First-principles data

We ran PBEsol on AlCu$_2$GaO$_4$ in No. 164 (under biaxial strain of +2.4% in the (0001) plane) and found that its lowest zone-center optical phonon frequency (negative if imaginary) is 61.88 1/cm and its mean high-frequency relative permittivity is 5.650.
We ran LDA on AsFeSb in No. 31 and found that its lowest zone-center optical phonon frequency (negative if imaginary) is 96.57 1/cm.
When HfSnS2Se2 in P2/m is calculated with LDA, the lowest zone-center optical phonon frequency (negative if imaginary) is 45.24 1/cm.
We ran PET-OMAD-S (machine-learned potential) on WSeO6 in P4mm and found that its lowest zone-center optical phonon frequency (negative if imaginary) is -174.5 1/cm.
When tetragonal C$_2$Sr in No. 139 (uniaxially strained by +2% along [001]) is calculated with PET-OMat-S (machine-learned potential), the lowest zone-center optical phonon frequency (negative if imaginary) is 178.4 1/cm.
When Ba$_2$Cd$_3$Li$_2$Sn$_3$ in No. 8 is calculated with PET-OMAD-S (machine-learned potential), the lowest zone-center optical phonon frequency (negative if imaginary) is 47.27 1/cm.
When Fe2Pt3Co3 in P4mm is calculated with EAM (force field), the lowest zone-center optical phonon frequency (negative if imaginary) is 94.37 1/cm.
When WMo in Cmme (+1.6% biaxial strain in the (001) plane) is calculated with SevenNet-0 (machine-learned potential), the lowest zone-center optical phonon frequency (negative if imaginary) is 61.45 1/cm.